{"formula": "Ti(10-10) [P6₃/mmc]/Ag₂SiO₃(011) [P2₁2₁2₁] interface", "xc": "r2SCAN+rVV10", "shortest interfacial contact distance [angstrom]": 1.93, "interface dipole barrier [eV]": 0.172}
{"formula": "PdAs₂(110) [Pa-3]/La₂Hf₂O₇(110) [Fd-3m] interface", "xc": "r2SCAN+rVV10", "shortest interfacial contact distance [angstrom]": 1.82, "interface dipole barrier [eV]": 1.14}
{"formula": "TiN(100) [Fm-3m]/RbErO₂(0001) [R-3m] interface", "xc": "r2SCAN+rVV10", "shortest interfacial contact distance [angstrom]": 3.54, "interface dipole barrier [eV]": 1.42}
{"formula": "Pm-3m YPt3(100) on Pm-3m BaZrO3(100)", "xc": "r2SCAN+rVV10", "shortest interfacial contact distance [angstrom]": 2.62, "interface dipole barrier [eV]": 0.931}
{"formula": "NiSb(10-10) [P6₃/mmc]/MgS(100) [Fm-3m] interface", "xc": "r2SCAN+rVV10", "shortest interfacial contact distance [angstrom]": 3.18, "interface dipole barrier [eV]": 0.386}
{"formula": "Pm-3m BaZrO3(100) on R-3 Ba2BiSbO6(01-12), fit 3", "xc": "r2SCAN+rVV10", "shortest interfacial contact distance [angstrom]": 2.00}
{"formula": "Pnma Ir2Si(010) on Fm-3m SrO(100)", "xc": "r2SCAN+rVV10", "shortest interfacial contact distance [angstrom]": 1.72, "interface dipole barrier [eV]": 3.09}
{"formula": "Pm-3m HfRu(110) on P42/mnm ZnSb2O6(100)", "xc": "r2SCAN+rVV10", "shortest interfacial contact distance [angstrom]": 2.03, "interface dipole barrier [eV]": -1.51}
{"formula": "ZrSi₂(010) [Cmcm]/SrO(100) [Fm-3m] interface, coincidence cell 2", "xc": "r2SCAN+rVV10", "shortest interfacial contact distance [angstrom]": 1.79, "interface dipole barrier [eV]": 3.03}
{"formula": "Fm-3m HfN(100) on Fm-3m HfO2(111)", "xc": "r2SCAN+rVV10", "shortest interfacial contact distance [angstrom]": 2.10, "interface dipole barrier [eV]": -0.489}
{"formula": "YbSi₂(11-20) [P6/mmm]/La₂O₂S(0001) [P-3m1] interface", "xc": "r2SCAN+rVV10", "shortest interfacial contact distance [angstrom]": 1.85, "interface dipole barrier [eV]": 1.37}
{"formula": "Mo₂B(001) [I4/mcm]/NaCl(100) [Fm-3m] interface", "xc": "r2SCAN+rVV10", "shortest interfacial contact distance [angstrom]": 2.81, "interface dipole barrier [eV]": 2.06}